At the MACE-MPA-0 (machine-learned potential) level, monoclinic Ag₂CaO₂ (C2/c) shows a ΔE_f of -1.28 eV atom⁻¹.

According to r2SCAN, tetragonal Sr₂RuNbO₆ (I4/m) (+0.75% biaxial strain in the (001) plane) has an electronic DOS in a window of about ±0.2 eV centered on the Fermi energy of 0.295 states/eV per atom, a spin polarization near the Fermi level of -99.86 % and a largest local spin magnetic moment μ_spin of 0.622 Bohr magnetons.